DFT results

Q: What does r²SCAN (VASP) give for Al-site Cd at the (111) ISF in aluminum monophosphide (F4̄3m, #216) (in the q = -1 charge state)?
A: The Q_Bader(Cd), site nearest the fault plane is 0.6 e, the closest cadmium–phosphorus contact at the position nearest the plane of the fault is 2.521 angstrom, the off-center displacement of Cd at the site closest to the fault plane is 0.03 angstrom, the net atomic charge of Cd from Bader analysis, far from the fault is 0.6 e, the minimum Cd–P distance far from the fault plane is 2.518 angstrom and the distance of the Cd atom from its ideal site in the bulk-like region far from the fault is 0.01 angstrom.

Q: What does r²SCAN (VASP) give for Cd substituting for Ga at the (110) antiphase boundary in gallium(III) antimonide (F4̄3m, #216) (in the q = -1 charge state)?
A: The Q_Bader(Cd), site nearest the fault plane is 0.2 e, the closest cadmium–gallium contact at the position nearest the plane of the fault is 2.508 angstrom, the off-center displacement of Cd at the site closest to the fault plane is 0.04 angstrom, the net atomic charge of Cd from Bader analysis, far from the fault is 0.3 e, the minimum Cd–Sb distance far from the fault plane is 2.752 angstrom and the distance of the Cd atom from its ideal site in the bulk-like region far from the fault is 0.01 angstrom.

Task: estimate the r²SCAN+rVV10 result for one Cd adatom on Stone-Wales-defective free-standing graphene (at its adsorption site) (remark: the atom heals the defect).
Answer: atoms-in-molecules (AIM) charge on Cd 0.04 e, Hirshfeld spin population of Cd, N↑ − N↓ 0.00 μB, total magnetisation 0 μB and r_min(Cd–C) 3.47 angstrom